Calculated properties

tetragonal Ga3LaNi (I4mm, no. 107), substitutional Ba on the La site, 1 in every 5 substituted | BEEF-vdW | substitution energy E_sub 1.3 eV
trigonal Al3GaIn2P6 (P3m1, no. 156), substitutional Hf on the In site (site 1 of 2), 1 in every 6 substituted | DFT-HSE06 (remark: doubtful: it includes the strain energy of another functional's geometry) | substitution energy E_sub 0.3 eV
monoclinic As4GaIn7Sb4 (Pm, no. 6), substitutional P on the As site (site 4 of 4), 1 in every 8 substituted | DFT-r2SCAN | substitution energy E_sub 0.1 eV
monoclinic HfN6TiZr4 (Pm, no. 6), substitutional B on the N site (next to 2 Ti and 4 Zr), 1 in every 12 substituted | DFT-HSE06 | substitution energy E_sub 1.9 eV
cubic AlFe2Ge (Fm-3m, no. 225), substitutional Sb on the Ge site, 1 in every 8 substituted | DFT-PBEsol | substitution energy E_sub 1.0 eV
monoclinic Ge3Si4Sn3 (Cm, no. 8), substitutional Al on the Ge site (next to 1 Ge, 1 Si and 2 Sn), 1 in every 9 substituted | DFT-r2SCAN | substitution energy E_sub 0.4 eV
rhombohedral BrF6K (R-3m, no. 166), substitutional Cs on the K site, 1 in every 8 substituted | DFT-HSE06 | substitution energy E_sub -0.1 eV
stannite CdCu2S4Sn, substitutional vanadium on the Sn site, 1 in every 4 substituted | SevenNet-l3i5+D3(BJ) (machine-learned potential) | substitution energy E_sub -0.5 eV
trigonal Cl6MoNa3 (P-31c, no. 163), substitutional Nb on the Mo site, 1 in every 4 substituted | MACE-MPA-0 (machine-learned potential) | substitution energy E_sub -0.9 eV
rhombohedral Mn5O8 (R-3m, no. 166), substitutional N on the O site (3-fold site), 1 in every 16 substituted | DFT-PBEsol | substitution energy E_sub 3.2 eV
tetragonal Bi2INdO4 (P4/mmm, no. 123), substitutional La on the Nd site, 1 in every 4 substituted | MACE-MPA-0 (machine-learned potential) | substitution energy E_sub -0.1 eV
orthorhombic Cr3MoV4 (Pmmm, no. 47), substitutional Mn on the Cr site (14-fold site), 1 in every 12 substituted | DFT-HSE06 | substitution energy E_sub 0.1 eV